Calculated properties

| crystal | symmetry | system | method | remark | result | measured |
|---|---|---|---|---|---|---|
| WFe2AuN | P4/mmm | - | PET-OMat-S (machine-learned potential) | not the ground state; without LO-TO splitting | highest phonon wavenumber at q = 0 (without LO–TO splitting) 601 1/cm | - |
| β-As2Te3 | R-3m | +2.4% uniaxial strain along [0001], other dimensions held | HSE06+D3 | - | average nearest-neighbor distance 2.836 Å; shortest bond length from Te to its first coordination sphere 2.805 Å; longest Te–neighbour distance in the first coordination sphere 2.963 Å | - |
| hexagonal Ni3Sn | - | - | PBEsol | - | calculated density 9.851 g/cm³; average nearest-neighbor distance 2.532 Å; lattice constant a 5.231 Å; c 4.194 Å; avg. NN distance at the Sn site (12 neighbors) 2.619 Å | a = 5.295 Å (LT, XRD) |
| NiCdF6 | R-3, #148 | +2% uniaxial strain along [0001] | PBEsol | - | calculated electronic band gap 1.3 eV | - |
| Hf4MoWPb2 | P4/mmm, #123 | - | PBEsol | - | mean atomic volume 20 Å³/atom | - |
| Hg3ZnS2Se2 | P3m1, #156 | -0.5% uniaxial strain along [1-100] | LDA | - | E(ε) − E(0) 0.097 meV per atom; uniaxial stress (tension positive) -0.210 GPa | - |
| ScTi2NiO6 | R3, #146 | - | SevenNet-0 (machine-learned potential) | - | c44 58.84 GPa; Hill-averaged Poisson ratio 0.342; polycrystalline longitudinal sound velocity 7.237 km s⁻¹; aggregate shear-wave velocity VS 3.547 km s⁻¹; Debye temperature ΘD from the average sound velocity 536.5 K | - |
| Hf2VGe2 | P4/mbm, #127 | - | PBEsol | - | mean atomic volume 17 Å³/atom | - |
| CsCl-type CoSi | - | -1.5% biaxial strain in the (001) plane | WC | - | magnetization M 0.2 μB/atom | - |
| NbW4Mo2 | Cm, #8 | - | LAK | - | DOS near EF (about ±0.2 eV) 0.362 states/eV per atom | - |
| TbPtAs | F-43m | - | PET-OMat-S (machine-learned potential) | - | mean atomic volume 22 Å³/atom | - |
| Ni5AuIn2 | I4/mmm, #139 | on the lattice of CoNi5In2 | WC | - | magnetization M 0.0 μB/atom | - |
| Sc2SSe2 | R3m, #160 | - | LDA | - | harmonic mean of the directional hole effective masses 0.787 m₀ | - |
| KLaSb | Imm2 | at 6 GPa | PET-MAD-S 1.6 (machine-learned potential) | - | mean atomic volume 31 Å³/atom | - |
| Zr2Ir3CuSi4 | P-4m2 | +3% biaxial strain in the (001) plane, other dimensions held | r²SCAN+SOC | - | DOS near EF (about ±0.2 eV) 0.409 states/eV per atom | - |
| BaPbSnO4 | Cmc21, #36 | - | HSE06 | - | calculated electronic band gap 4.1 eV | - |
| MnPd4Cu3Ni | Fmm2, #42 | - | PBEsol | - | longest Pd–neighbour distance in the first coordination sphere 2.788 Å | - |
| Al5B2P2As5 | R3m, #160 | +3% biaxial strain in the (0001) plane, other dimensions held | PBEsol | doubtful: the gap is so narrow that the bands may be inverted | harmonic mean of the directional hole effective masses 0.217 m₀ | - |
| Ti4Ni | I4/m, #87 | - | PBEsol | doubtful: the average over energy may be far from the value at the Fermi level itself, and can even change the other way | DOS near EF (about ±0.2 eV) 1.306 states/eV per atom | - |
| Y5ScSb6 | C2/m, #12 | -0.75% biaxial strain in the (001) plane | PBEsol | - | mean atomic volume 28 Å³/atom | - |
| MnPd | P4/mmm | - | rMS-RPBEl | - | calculated electronic band gap 0.0 eV | - |
| HP1-SiS2 | - | - | HSE06+BSE | - | binding energy of the lowest Q = 0 exciton 0.685 eV; index of refraction n at a wavelength of 589 nm accounting for electron-hole attraction 2.318 | - |
| Co4RuNi | P-6m2, #187 | - | PBEsol+DMFT | - | largest lasting magnetic moment of any d shell in the paramagnetic regime 0.848 μB; largest instantaneous d-shell moment m_inst 1.639 μB; quasi-particle mass in units of the bare band mass 2.113 | - |
| LuCoGaO4 | Cm, #8 | at 3 GPa | PBEsol | - | magnetization M 0.0 μB/atom | - |
| ThPb | I41/amd, #141 | - | PET-OMat-S (machine-learned potential) | - | ΔE (vs. P4/mmm phase) 38.15 meV per atom | - |
| Mg4SnO5 | I4, #79 | - | PBEsol | - | ΔHf -2.3 eV/atom | - |
| Ni2CuSb | P4/mmm | - | r2SCAN | - | calculated density 9.599 g/cm³; average nearest-neighbor distance 2.621 Å; lattice constant a 3.818 Å; c 3.593 Å; avg. NN distance at the Sb site (12 neighbors) 2.647 Å | - |
| Ca3HfCrO7 | I4mm, #107 | - | PBEsol | - | DOS near EF (about ±0.4 eV) 0.273 states/eV per atom; spin polarisation in the vicinity of the Fermi level 98.78 %; maximum spin magnetic moment on a single atom 1.815 μB | - |
| SnHgZn2S4 | I-42m, #121 | - | HSE06 | - | calculated electronic band gap 1.9 eV | - |
| Ta2Pd4Au3 | C2/m | - | LDA | - | DOS near EF (about ±0.2 eV) 0.330 states/eV per atom | - |
| AlBiS | Cmc21, #36 | -1% biaxial strain in the (001) plane | r2SCAN | - | lattice constant a 3.417 Å; b 15.27 Å; c 6.258 Å; calculated density 5.454 g/cm³; average nearest-neighbor distance 2.427 Å; shortest bond length from Al to its first coordination sphere 2.269 Å | - |
| Ni5Cu3 | Cmmm, #65 | - | HSE06 | doubtful: it relaxed to a cell whose proportions differ from the given one's by over 8% | mean atomic volume 12 Å³/atom | - |